[r²SCAN+rVV10] Cs2GeS4 (C2/m, monoclinic): CBM effective mass = 1.10 m_0
[DFT-r2SCAN] YBaBS4 (P21/m, monoclinic): volume per atom = 22.2 Å³/atom
[DFT-r2SCAN] Pd5MgSc2 (Pbam, orthorhombic): mean Bader charge on scandium atoms = 1.63 e, mean Bader charge on magnesium atoms = 1.57 e, mean Bader charge on palladium atoms = -0.97 e
[DFT-r2SCAN] TaZr2MgN4 (P2/m, monoclinic): bare conduction-electron plasma energy E_p = 6.12 eV, lowest of the three principal unscreened plasma energies = 5.45 eV, lowest plasmon energy = 2.70 eV, energy width of the transparent range above the plasmon = 0.25 eV, plasmonic FOM (−Re ε/Im ε) at 633 nm = 1.7, fraction of incident sunlight absorbed by an opaque specimen = 30 %